Calculated properties

| compound | symmetry | system | functional | result | experiment |
|---|---|---|---|---|---|
| TiO2 | Imma | - | r2SCAN meta-GGA | D_calc 2.64 g/cc; decomposition energy ΔEd (compound minus competing phases) 68 meV per atom; cohesive energy Ec 6.71 eV/atom | TiO2 (rutile, P42/mnm): density 4.2 g/cm³; TiO2 (tetragonal): cohesive energy 1905 kJ/mol (atomization energy at 0 K) |
| La4PI5 | Pmmn | - | r2SCAN+rVV10 | magnetic moment 0.00 Bohr magnetons per atom | - |
| Sr2SbBr | R-3m | - | r2SCAN meta-GGA | volume per atom 37.0 Å^3/atom | - |
| BeEuF4 | Cmcm | - | GGA-PBE | D_calc 4.18 g/cc; decomposition energy ΔEd (compound minus competing phases) 30 meV per atom; cohesive energy Ec 5.22 eV/atom | - |
| Mn4Cs3P3Cl2 | P4/mmm | - | r2SCAN meta-GGA | heat of formation -1.19 eV/atom | - |
| SnPdMgLi | F-43m | - | GGA-PBE | G 35 GPa; modulus of elasticity in tension 91 GPa | - |
| Mo2VTiO6 | R3 | - | r2SCAN+U+rVV10 | volume per atom 11.2 Å^3/atom | - |
| Th2CN | R-3m | - | r2SCAN meta-GGA | G 89 GPa; modulus of elasticity in tension 227 GPa | - |
| LaC3N3 | P63/m | - | r2SCAN meta-GGA | magnetic moment 0.00 Bohr magnetons per atom | - |
| RuLaNaH6 | F-43m | pair: La Na | PET-MAD, in a cluster expansion on structures that the potential relaxed and DFT didn't | order–disorder Tc (MLIP cluster expansion) 2803 K; temperature for complete loss of chemical long-range order from an MLIP cluster expansion (CE) 2875 K; antisite concentration at 1000 K from a cluster expansion fitted to a machine-learned potential 0.0 %; E_ord (MLIP-CE) 49 meV per atom | - |
| SrPtIn2 | Cmcm | - | r2SCAN meta-GGA | D_calc 8.65 g/cc; decomposition energy ΔEd (compound minus competing phases) -33 meV per atom; cohesive energy Ec 3.87 eV/atom; DOS at the Fermi level 0.41 per eV per atom | - |
| ringwoodite (magnesium orthosilicate) | - | - | r2SCAN meta-GGA | bulk modulus 192 GPa | bulk modulus 184 GPa (spinel, 300 K) |